Computed values

AlP (F-43m), perfect 60° dislocation, Burgers vector 1/2⟨110⟩, line along ⟨110⟩, glide plane (111), core structure: glide set, with a 5/7 ring and a single period, dipole array with cores 19 Å apart
functional: DFT (r2SCAN)
remark: the same calculation in HSE06 missed its lab check
HOMO position above bulk Ev, both cores considered, bulk bandgap 1.92 eV: 0.66 eV
energy of the lowest empty state with respect to the top of the bulk valence band, taken over both cores, at a bulk energy gap of 1.92 eV: 1.48 eV

cadmium(II) telluride (F-43m, #216), Shockley partial of 30° character, Burgers vector 1/6⟨112⟩, line along ⟨110⟩, glide plane (111), core structure: shuffle set, without the glide set's core column, dipole array with cores 21 Å apart
functional: DFT (r2SCAN)
remark: the same calculation in HSE06 missed its lab check; the cell has little or no gap, so it may not be converged; bands overlap or are partly filled
HOMO position above bulk Ev, both cores considered, bulk bandgap 1.17 eV: 0.86 eV
energy of the lowest empty state with respect to the top of the bulk valence band, taken over both cores, at a bulk energy gap of 1.17 eV: 0.86 eV